Computed values

Task: estimate the r2SCAN+rVV10//rev-vdW-DF2 result for the elementary step SiSiSi* + * → Si₂* + Si* on Rh(211) (remark: not checked against measurements; an adsorbate's atoms are at most weakly bonded to each other; the slab's lower magnetic state isn't used).
Answer: reaction energy E_rxn, non-interacting separate adsorbates -0.28 eV

Task: estimate the r2SCAN on r2SCAN+rVV10 geometries result for the reaction Si-O + HBr → Si-Br + H-O of one molecule with one Si-O bond in vitreous Si₂N₂O (attack at the Si of one SiO1N3 unit, 1.64 Å bond taken as typical, leaving O shared by 2 Si with a bridging angle of 126°) (remark: the same calculation in r2SCAN+rVV10 missed its lab check on reaction energies; a learned potential made the glass; other bonds change too).
Answer: energy change on reaction, starting from the free gas and the gas-free glass (negative when favoured) 1.90 eV

Q: What does rev-vdW-DF2 give for splitting of chemisorbed MoO₂I₂ into adsorbed MoOI₂ and an oxygen adatom on Si-terminated MoSi₂(112) with the tetragonal structure (remark: this method puts whole depositions too far uphill; the surface itself rearranges)?
A: The reaction energy E_rxn, non-interacting separate adsorbates is -0.68 eV.

Q: What does rev-vdW-DF2 give for the Langmuir–Hinshelwood step Al(CH₃)₃Cl* + MoCl₄* → Al(CH₃)₂Cl* + Mo(CH₃)Cl₄* on Mo(321) (remark: this method puts whole depositions too far uphill)?
A: The reaction energy E_rxn, non-interacting separate adsorbates is -0.29 eV.

Q: What does r2SCAN+rVV10//rev-vdW-DF2 give for the reaction Rh(CH3CH(CH2)CH3)F2* → RhF2* + CH3CH(CH2)CH3* on Al/Rh-terminated RhAl(110) (remark: this method puts whole depositions too far uphill)?
A: The reaction energy E_rxn, non-interacting separate adsorbates is 0.45 eV.

Task: estimate the HSE06-D3(BJ)//r2SCAN+rVV10 result for the reaction C5H13O2Si* + H2 → C5H14O2Si + H* at a full inhibitor layer of trimethoxy(propyl)silane (bound by Si(nPr)(OMe)3 + H* → SiC5H13O2* + CH4O; 2.5 per nm²) on a-HfO₂ with a surface OH coverage of 6.7 per nm² (surface cell area 1.19 nm²) (remark: r2SCAN+rVV10 missed its lab check on layers' densities and losses; one patch of a glass that a learned potential made; the reference surface relaxed to a lower form).
Answer: final-state energy with products adsorbed, relative to reactants at infinite separation 1.68 eV, reaction energy from the separated reactants to the separated products 2.23 eV and energy required to desorb the gaseous product 0.56 eV

Q: What does optB88-vdW//r2SCAN+rVV10 give for the reaction MoOF4 → MoOF3* + F* at a full inhibitor layer of (dimethylamino)trimethylsilane (bound by SiMe3(NMe2) + H* → SiC3H9* + C2H7N; 2.7 per nm²), less one molecule per cell, on amorphous Al2O3 with 7.2 OH per nm² (1.11 nm² cell) (remark: not checked against measurements; one patch of a glass that a learned potential made; the slab has a lower form)?
A: The final-state energy with products adsorbed, relative to reactants at infinite separation is -0.95 eV.

Task: estimate the r2SCAN+rVV10//rev-vdW-DF2 result for the reaction AlH2(N(CH3)2)* → AlH2* + N(CH3)2* on Al-terminated Al3Ti(110) (remark: this method puts whole depositions too far uphill).
Answer: reaction energy E_rxn, non-interacting separate adsorbates 0.31 eV

Q: What does RPBE//rev-vdW-DF2 give for the decomposition of adsorbed SiCl₂N(C(CH₃)(NCH(CH₃)₂))(CH(CH₃)₂) to adsorbed N,N'-diisopropylacetamidinate and adsorbed SiCl₂ on the Ni termination of δ-Ni₂Si(100) (indexed with b < a < c) (iPr-amd: N,N'-diisopropylacetamidinate) (remark: not checked against measurements)?
A: The reaction energy E_rxn, non-interacting separate adsorbates is -0.20 eV.

Q: What does optB88-vdW//rev-vdW-DF2 give for the reaction IrF6* + Si(CH3)3* → IrF5* + SiF(CH3)3* on Ir(111) (remark: this method puts whole depositions too far uphill)?
A: The reaction energy E_rxn, non-interacting separate adsorbates is -1.35 eV.

Q: What does optB88-vdW//rev-vdW-DF2 give for the loss of one Cl atom from adsorbed IrCl₂ to the Al/Ir-terminated IrAl(110) surface, leaving IrCl* and Cl* (remark: this method puts whole depositions too far uphill)?
A: The reaction energy E_rxn, non-interacting separate adsorbates is -0.04 eV.

Q: What does rev-vdW-DF2 give for the loss of one H atom from adsorbed C₂H₂ to the Co/Si-terminated CoSi(100) surface, leaving CHC* and H* (remark: not checked against measurements)?
A: The reaction energy E_rxn, non-interacting separate adsorbates is 0.60 eV.

Task: estimate the r2SCAN+rVV10//rev-vdW-DF2 result for SiCl₃I* dissociation into SiCl₃* and I* on the Si-terminated C49-TiSi₂(021) surface (a < c < b) (remark: not checked against measurements).
Answer: reaction energy E_rxn, non-interacting separate adsorbates -1.60 eV

Q: What does optB88-vdW//rev-vdW-DF2 give for the bond scission of adsorbed Al(CH₃)₂Cl that gives Al(CH₃)Cl* and CH₃* on the Al-terminated (110) surface of Al₃Ta (remark: this method puts whole depositions too far uphill)?
A: The reaction energy E_rxn, non-interacting separate adsorbates is 0.23 eV.

Task: estimate the r2SCAN+rVV10 result for the reaction O-H* + HfCl4 → O-HfCl3* + HCl on amorphous MoO₃ with an OH density of 4.1 nm⁻², as a model of native Mo oxide (surface cell area 1.46 nm²) (remark: not checked against measurements; one patch of a glass that a learned potential made).
Answer: final-state energy with products adsorbed, relative to reactants at infinite separation -0.78 eV, reaction energy from the separated reactants to the separated products -0.17 eV and energy required to desorb the gaseous product 0.61 eV

Task: estimate the r2SCAN+rVV10 result for the reaction Sb (second layer) + Ge (top layer) → Sb (top layer) + Ge (second layer) (direct exchange between the top two layers; the two bonded atoms swap places directly, with no adatom or vacancy to help) on adsorbate-free Ge(001)-(2×1) (2.56 nm² supercell) (remark: not checked against measurements; a bare dimer is flat rather than buckled in some state; the reference surface relaxed to a lower form).
Answer: E_rxn -0.64 eV